Calculated properties

scandium niobate (ScNbO4) (space group Cmmm), uniaxial [100] strain of +0.75%; MACE-MPA-0 (machine-learned potential); energy relative to the unstrained cell: 0.833 meV/atom; uniaxial stress, positive in tension: 2.891 GPa
O4TiW (space group Cmmm), +4.5% [100] uniaxial strain, lateral dimensions fixed; PET-OMAD-S (machine-learned potential); energy relative to the unstrained cell: 36.14 meV/atom; uniaxial stress, positive in tension: 22.82 GPa
Al2CoNi (space group P4/mmm), -3.6% (110) biaxial strain, out-of-plane dimension fixed; EAM (force field); energy relative to the unstrained cell: 31.27 meV/atom; mean in-plane stress, positive in tension: -11.79 GPa
ScHfMo2Ga2 (space group Amm2), +1.5% uniaxial strain along [010]; PET-OMAD-S (machine-learned potential); energy relative to the unstrained cell: 1.879 meV/atom; uniaxial stress, positive in tension: 2.354 GPa
In8S2Se3Te3 (space group P3m1), under +2.4% shear between [11-20] and [0001]; PBE+D3(BJ); energy relative to the unstrained cell: 0.510 meV/atom; shear stress: 0.218 GPa
rutile GeO2 (space group P42/mnm), -3.6% uniaxial strain along [001]; PET-OMAD-S (machine-learned potential); energy relative to the unstrained cell: 17.00 meV/atom; uniaxial stress, positive in tension: -16.32 GPa
Sb2Se2Te (space group R-3m), +2% (0001) biaxial strain; PBE+D3(BJ); energy relative to the unstrained cell: 5.383 meV/atom; mean in-plane stress, positive in tension: 1.531 GPa
alpha-Si3N4 (space group P31c), +1.5% biaxial strain in the (0001) plane; PET-OMat-S (machine-learned potential); energy relative to the unstrained cell: 6.668 meV/atom; mean in-plane stress, positive in tension: 6.739 GPa
GaInP2 (space group P3m1), uniaxial [0001] strain of -1%; r2SCAN; energy relative to the unstrained cell: 1.195 meV/atom; uniaxial stress, positive in tension: -1.613 GPa
HfMo2N4W (space group P2/m), +1.5% (100) biaxial strain, out-of-plane dimension fixed; SevenNet-l3i5 (machine-learned potential); energy relative to the unstrained cell: 10.68 meV/atom; mean in-plane stress, positive in tension: 10.51 GPa
Al4Ge4LuSr (space group P2/m), +1.6% (001) biaxial strain; PET-MAD-S 1.6 (machine-learned potential); energy relative to the unstrained cell: 4.325 meV/atom; mean in-plane stress, positive in tension: 1.973 GPa
Bi3Ge4ScTe10 (space group Pm), -0.75% (001) biaxial strain; PET-OMAD-S (machine-learned potential); energy relative to the unstrained cell: 0.984 meV/atom; mean in-plane stress, positive in tension: -0.709 GPa